First-principles data

Compound  Space group  Theory  Bulk modulus [GPa]
Ag2HgPbS2TeSe  P1  MACE-MPA-0 (machine-learned potential)  40
Zn5Se2Te3  R3m  MACE-MPA-0+D3(BJ) (machine-learned potential)  53
TiZn2Sb  P4/mmm  GGA-PBEsol  97
AuIn3P2Te2  P-4m2  DFT-LDA  62
LiTlO2  P3m1  PET-OMAD-S (machine-learned potential)  89
InAlPSb  P2221  PET-MAD-S 1.6 (machine-learned potential)  58
MgLaNi2Ga2  P-3m1  PET-OMat-S (machine-learned potential)  81
InGa3N3As  P3m1  PET-OMAD-S (machine-learned potential)  118
CdPbSe2  P4/mmm  GGA-PBEsol  60
CaRh2GaSi  I4mm  HSE06 hybrid DFT  109
In3GaSb4  Pm  PET-MAD-S 1.6+D3(BJ) (machine-learned potential)  45
Ag2SnSSe2  Cmc21  PET-MAD-S 1.6 (machine-learned potential)  40
Si5C2Ge2Sn  R3m  PET-MAD-S 1.6 (machine-learned potential)  90
KNaZn2Sb2  P-3m1  PET-OMAD-S+D3(BJ) (machine-learned potential)  32
HfMnCoGe  F-43m  GAM  190
TiV2CN2  P-3m1  HSE06 hybrid DFT  319